Computed values

compound & symmetry & method & result \\
\hline
SrPt$_{2}$Zn$_{3}$ & P6/mmm & PBEsol & electronic density of states near the Fermi level (within about 0.2 eV) 0.345 states/eV per atom \\
OsPt$_{5}$ & Cmmm & mBEEF & electronic density of states near the Fermi level (within about 0.2 eV) 1.190 states/eV per atom \\
L11 PdAg & R-3m & HSE06 & electronic density of states near the Fermi level (within about 0.2 eV) 0.341 states/eV per atom; average electron speed at the Fermi level 8.293 10⁵ m/s \\
TiNbO$_{4}$ & Cmmm & r²SCAN+SOC & electronic density of states near the Fermi level (within about 0.2 eV) 0.566 states/eV per atom \\